Computed values

We ran r²SCAN + T-matrix and Boltzmann transport on Al on Zn's site in ZnInGaO4 (R3m) (ordered model, charge +1, no free-carrier scattering, averaged over directions) (remark: this method missed its lab check on dopants that give free carriers; the defect's scattering is probably a little low; the real, disordered material conducts heat much less well) and found that its κL at room temperature with 1 × 10¹⁷ defects/cm³ is 24.8 W m-1 K-1, its κ_lat(300 K) at a defect concentration of 1×10¹⁸ cm⁻³ is 24.7 W m-1 K-1, its lattice heat conductivity for 1 × 10¹⁹ defects per cubic centimeter at room temperature is 24.5 W m-1 K-1, its lattice thermal conductivity at room temperature for a defect concentration of 1 × 10²⁰ cm⁻³ is 22.5 W m-1 K-1 and its lattice thermal conductivity at room temperature for a defect concentration of 1 × 10²¹ cm⁻³ is 15.5 W m-1 K-1. When Nb_C in zinc-blende SiC (Nb relaxes away from the ideal site, net defect charge +1, phonon scattering by carriers not included) is calculated with r²SCAN + T-matrix and Boltzmann transport (remark: this method missed its lab check on dopants that give free carriers; the defect's scattering is probably a little low; may not be converged in the phonon mesh; rough, as it's largely extrapolated to long waves), the lattice thermal conductivity at room temperature for a defect concentration of 1 × 10²¹ cm⁻³ is 58.0 W m-1 K-1. We ran r²SCAN + T-matrix and Boltzmann transport on Pt_In in InP (-1 charge state, 1 × 10²⁰ defects per cm³, excluding phonon scattering by free carriers) (remark: this method missed its lab check on dopants that give free carriers; rough, as its electronic state depends on the k-points) and found that its κL (300 K, defect mass perturbation only) is 31.1 W m-1 K-1. We ran HSE06 (partly with r²SCAN force constants) + T-matrix and Boltzmann transport on C_O in MgO (-2 charge state, 1 × 10²⁰ defects per cm³, excluding phonon scattering by free carriers) (remark: the same calculation in r2SCAN missed its lab check on dopants that give free carriers; the defect's scattering is probably a little low) and found that its lattice thermal conductivity κL at room temperature for a boundary mean free path of 20 nm is 16.8 W m-1 K-1, its lattice thermal conductivity κL at room temperature for a boundary mean free path of 100 nm is 27.1 W m-1 K-1 and its lattice thermal conductivity κL at room temperature for a boundary mean free path of 1000 nm is 37.5 W m-1 K-1. We ran HSE06 (partly with r²SCAN force constants) + T-matrix and Boltzmann transport on Ge_C in cubic diamond (C) (charge state q = 0) (remark: the same calculation in r2SCAN missed its lab check) and found that its κL at room temperature with 1 × 10¹⁷ defects/cm³ is 2590 W m-1 K-1, its κ_lat(300 K) at a defect concentration of 1×10¹⁸ cm⁻³ is 2400 W m-1 K-1, its lattice heat conductivity for 1 × 10¹⁹ defects per cubic centimeter at room temperature is 1670 W m-1 K-1 and its lattice thermal conductivity at room temperature for a defect concentration of 1 × 10²⁰ cm⁻³ is 637 W m-1 K-1. When F_N in c-BN (+2 charge state, 1 × 10²⁰ defects per cm³, excluding phonon scattering by free carriers) is calculated with HSE06 (partly with r²SCAN force constants) + T-matrix and Boltzmann transport (remark: the same calculation in r2SCAN missed its lab check on dopants that give free carriers), the κL (300 K, defect mass perturbation only) is 849 W m-1 K-1. When As_Ga in alpha-Ga2O3 (R-3c, rhombohedral) (uncharged defects, mean over crystal directions) is calculated with PBEsol (partly with r²SCAN force constants) + T-matrix and Boltzmann transport (remark: the same calculation in r2SCAN missed its lab check; may not be converged in the phonon mesh), the κL at room temperature with 1 × 10¹⁷ defects/cm³ is 15.3 W m-1 K-1, the κ_lat(300 K) at a defect concentration of 1×10¹⁸ cm⁻³ is 15.2 W m-1 K-1, the lattice heat conductivity for 1 × 10¹⁹ defects per cubic centimeter at room temperature is 15.1 W m-1 K-1, the lattice thermal conductivity at room temperature for a defect concentration of 1 × 10²⁰ cm⁻³ is 14.1 W m-1 K-1 and the lattice thermal conductivity at room temperature for a defect concentration of 1 × 10²¹ cm⁻³ is 9.88 W m-1 K-1. When P_Sn in rutile SnO2 (q = +1, without phonon-carrier scattering, orientational average) is calculated with PBEsol (partly with r²SCAN force constants) + T-matrix and Boltzmann transport (remark: the same calculation in r2SCAN missed its lab check on dopants that give free carriers; the defect's scattering is probably a little low), the κL at room temperature with 1 × 10¹⁷ defects/cm³ is 38.4 W m-1 K-1, the κ_lat(300 K) at a defect concentration of 1×10¹⁸ cm⁻³ is 38.2 W m-1 K-1, the lattice heat conductivity for 1 × 10¹⁹ defects per cubic centimeter at room temperature is 37.1 W m-1 K-1, the lattice thermal conductivity at room temperature for a defect concentration of 1 × 10²⁰ cm⁻³ is 29.6 W m-1 K-1 and the lattice thermal conductivity at room temperature for a defect concentration of 1 × 10²¹ cm⁻³ is 15.0 W m-1 K-1. We ran r²SCAN + T-matrix and Boltzmann transport on Sb on Ga's site in zinc-blende GaAs (F-43m) (charge +1, 1 unpaired electron, no free-carrier scattering) (remark: this method missed its lab check on dopants that give free carriers; the defect's scattering is probably a little low; leaves out scattering by the defect's spin or reorientation) and found that its κL at room temperature with 1 × 10¹⁷ defects/cm³ is 42.4 W m-1 K-1, its κ_lat(300 K) at a defect concentration of 1×10¹⁸ cm⁻³ is 40.7 W m-1 K-1, its lattice heat conductivity for 1 × 10¹⁹ defects per cubic centimeter at room temperature is 33.5 W m-1 K-1, its lattice thermal conductivity at room temperature for a defect concentration of 1 × 10²⁰ cm⁻³ is 19.7 W m-1 K-1 and its lattice thermal conductivity at room temperature for a defect concentration of 1 × 10²¹ cm⁻³ is 7.33 W m-1 K-1. We ran r²SCAN + T-matrix and Boltzmann transport on Ca on Si's site in zinc-blende GeSi (F-43m) (ordered model, charge -2, Ca relaxed off the site, no free-carrier scattering) (remark: this method missed its lab check on dopants that give free carriers; the real, disordered material conducts heat much less well) and found that its κL at room temperature with 1 × 10¹⁷ defects/cm³ is 126 W m-1 K-1, its κ_lat(300 K) at a defect concentration of 1×10¹⁸ cm⁻³ is 113 W m-1 K-1, its lattice heat conductivity for 1 × 10¹⁹ defects per cubic centimeter at room temperature is 75.3 W m-1 K-1 and its lattice thermal conductivity at room temperature for a defect concentration of 1 × 10²⁰ cm⁻³ is 32.0 W m-1 K-1. We ran PBEsol (partly with r²SCAN force constants) + T-matrix and Boltzmann transport on a vacancy on Al's site in zinc-blende AlP (-3 charge state, excluding phonon scattering by free carriers) (remark: the same calculation in r2SCAN missed its lab check on dopants that give free carriers; the defect's scattering is probably a little low; the change in the bonds probably reaches beyond the atoms calculated; a lower structure may have been missed; this charge state may not be the stable one) and found that its κL at room temperature with 1 × 10¹⁷ defects/cm³ is 82.4 W m-1 K-1, its κ_lat(300 K) at a defect concentration of 1×10¹⁸ cm⁻³ is 80.3 W m-1 K-1, its lattice heat conductivity for 1 × 10¹⁹ defects per cubic centimeter at room temperature is 67.2 W m-1 K-1, its lattice thermal conductivity at room temperature for a defect concentration of 1 × 10²⁰ cm⁻³ is 35.5 W m-1 K-1 and its lattice thermal conductivity at room temperature for a defect concentration of 1 × 10²¹ cm⁻³ is 12.5 W m-1 K-1. When Li on In's site in zinc-blende InAs (F-43m) (charge -2, no free-carrier scattering, 1e20 defects/cm³) is calculated with r²SCAN + T-matrix and Boltzmann transport (remark: this method missed its lab check on dopants that give free carriers; the defect's scattering is probably a little low; the change in the bonds probably reaches beyond the atoms calculated; the host's gap nearly or wholly closes in this functional), the lattice thermal conductivity κL at room temperature for a boundary mean free path of 20 nm is 2.49 W m-1 K-1, the lattice thermal conductivity κL at room temperature for a boundary mean free path of 100 nm is 4.57 W m-1 K-1 and the lattice thermal conductivity κL at room temperature for a boundary mean free path of 1000 nm is 8.16 W m-1 K-1.